compound  symmetry  system  method  remark  result
CrAl  Pnma, No. 62  neutral aluminum-on-chromium antisite (Al<sub>Cr</sub>) (next to 10 Al and 4 Cr), supercell size: 32 atoms  mBEEF  doubtful: the moment doesn't fit the electron count, so bands are partly filled on this k-mesh  M<sub>tot</sub> per cell 2.457 μB; largest local spin magnetic moment μ<sub>spin</sub> 2.595 μB
Sr<sub>2</sub>Pt<sub>3</sub>ZnGe<sub>4</sub>  P-4m2, No. 115  substitutional cobalt on the platinum site (Co<sub>Pt</sub>) (4-fold site), doped with 16.7% cobalt  r²SCAN  -  a-axis length 4.354 Å; c 10.24 Å; average distance from the dopant site to its 4 nearest neighbors 2.414 Å; relative change in mean atomic volume -1.729 %
FePd<sub>2</sub>Cu  P4/mmm, No. 123  (1 1 0) slab, 7.7 Å thick film  optPBE-vdW  -  WF 4.94 eV
HfAgCuIn  F-43m  (110) surface, 13.8 Å film  GGA-PBEsol  doubtful: the cells may differ in a second way, such as a distortion that only some of them made, so their differences needn't come from the stated change  surface formation energy 1.39 J/m²
Ag<sub>5</sub>Al<sub>2</sub>  I4/mmm, No. 139  (1 1 0) slab, 4.3 Å thick film  r²SCAN  -  average nearest-neighbour interatomic distance 2.672 Å; z<sub>max</sub> − z<sub>min</sub> of the slab's atomic positions 2.416 Å; shortest interatomic distance 2.635 Å
SrLa<sub>4</sub>  I4/mmm, No. 139  substitutional europium on the strontium site (Eu<sub>Sr</sub>), sublattice concentration 1/5  HSE  doubtful: the cells may be in different spin or electronic states, so their differences needn't come from the stated change  energy of substitution -0.41 eV
Ta<sub>2</sub>Rh<sub>2</sub>In  I4/mmm, No. 139  -  TM  -  density of states within about 0.2 eV of the Fermi energy 0.714 states/eV per atom
Ca<sub>2</sub>GaAl<sub>2</sub>  C2/m, No. 12  (0 1 0) slab, 8.9 Å thick film  r2SCAN+SOC  -  WF 3.51 eV